crystal  space group  case  functional  remark  result
Sr$_2$Mg$_3$Au$_6$  R$\bar{3}$c  197Au Mössbauer spectrum  DFT (r2SCAN)  -  QS(Au) 1.40 mm/s; zz component of the Au electric-field-gradient tensor in its principal axis system 12.8 ×10²¹ V/m²; η of the EFG at Au 0.46
Al$_8$C$_3$N$_4$  R$\bar{3}$m  -  r2SCAN with spin–orbit coupling  The undoped crystal's own electrons and holes change the coefficient by 10 μV/K or more up to 10²¹ per cm³ at 300 K, up to 10²¹ at 600 K and up to 10²¹ at 900 K, and the second set's often at heavier doping and lower temperature too. Those values, of which some even have their sign reversed, hang on the overlap, and on giving electrons and holes the same relaxation time. r2SCAN can close a real gap. HSE06 gives these bands no gap  ratio of c-axis electrical conductivity to relaxation time at 300 K without doping 0.043 ×10¹⁸ per Ω m s; ratio of c-axis electrical conductivity to relaxation time at 600 K without doping 0.043 ×10¹⁸ per Ω m s; ratio of c-axis electrical conductivity to relaxation time at 900 K without doping 0.043 ×10¹⁸ per Ω m s
Ta$_2$FeCoRh$_2$Zn$_2$  P$\bar{4}$m2  -  DFT (r2SCAN)  -  universal anisotropy factor A$_U$ 3.5
Ce2SnAt2  R-3m  -  r2SCAN+rVV10 shifted to the HSE06 gap  -  birefringence at a wavelength of 589 nm 0.890; direct optical absorption onset E$_{onset}$ at 1 μm⁻¹ 0.58 eV